DFT results

chalcopyrite ZnSiAs2(110) surface (I-42d, No. 122) by the study of adsorption in HSE06 (starting from r2SCAN+rVV10's structures) => HSE06-calculated hydrogen adsorption energy ΔE_H -0.10 eV
Nb4As3(001) surface (Cmcm, No. 63) by the study of adsorption in HSE06 (starting from r2SCAN's structures) => HSE06-calculated hydrogen adsorption energy ΔE_H -0.95 eV
Cu9Ag(001) surface (Pmmm, No. 47) by the study of adsorption in HSE06 (starting from r2SCAN's structures) => HSE06-calculated hydrogen adsorption energy ΔE_H -0.17 eV, HSE06-calculated sulfur adsorption energy ΔE_S -1.64 eV, HSE06 adsorption energy difference ΔE_H* − ΔE_S* 1.47 eV
CaRu4B4(110) surface (P42/n, No. 86) by the study of adsorption in HSE06 (starting from r2SCAN's structures) => HSE06-calculated hydrogen adsorption energy ΔE_H -0.905 eV
monoclinic NbTe2 (C2/m), (20-1) surface by the study of adsorption in HSE06 (starting from r2SCAN+rVV10's structures) => HSE06-calculated hydrogen adsorption energy ΔE_H 0.21 eV
Hf2Ta2Al3(0001) surface (P6/mmm, No. 191) by the study of adsorption in HSE06 (starting from r2SCAN's structures) => HSE06-calculated hydrogen adsorption energy ΔE_H -1.13 eV
AgCd2InSe4(102) surface (I-42m, No. 121), slab: large by the study of adsorption in HSE06 (starting from r2SCAN+rVV10's structures) (remark: at this coverage) => HSE06-calculated hydrogen adsorption energy ΔE_H 0.87 eV
Pt3Ge2(110) surface (Cmcm, No. 63) by the study of adsorption in HSE06 (starting from r2SCAN's structures) => HSE06-calculated hydrogen adsorption energy ΔE_H -0.33 eV, energy of adsorption of CO from the Heyd–Scuseria–Ernzerhof (HSE06) functional -0.92 eV, difference in adsorption energy (H minus CO) at the HSE06 level 0.59 eV